Calculations on Ga2InAsS3 (Cm) with SevenNet-0 (machine-learned potential) (remark: without LO-TO splitting) yield an ω_max(Γ) of 360 1/cm.

Calculations on LaLiBi2 (P4/nmm) with DFT (PBEsol) (remark: without LO-TO splitting) yield an ω_max(Γ) of 354 1/cm.

With vdW-DF2, we obtain for TaPd2Ni (P4/mmm) (under biaxial strain of -3.6% in the (001) plane, other dimensions fixed) (remark: without LO-TO splitting) an ω_max(Γ) of 235 1/cm.

With DFT (PBEsol), we obtain for La3In2Ga (P-3m1) (-1.5% uniaxial strain along [11-20]) (remark: without LO-TO splitting) an ω_max(Γ) of 144 1/cm.

Calculations on NiCu3In2 (P-3m1) with DFT (r2SCAN) (remark: without LO-TO splitting) yield an ω_max(Γ) of 198 1/cm.

With rVV10, we obtain for Zr3TiSe2Te6 (P2/m) (remark: without LO-TO splitting) an ω_max(Γ) of 227 1/cm.

With hybrid DFT (HSE06), we obtain for Cu3Au-type Pt3Cd (biaxial ε_∥ = +0.8%, (001) plane) (remark: without LO-TO splitting) an ω_max(Γ) of 191 1/cm.

With hybrid DFT (HSE06), we obtain for NaGaAs (C2/m) (at 1.5 GPa) (remark: without LO-TO splitting) an ω_max(Γ) of 274 1/cm.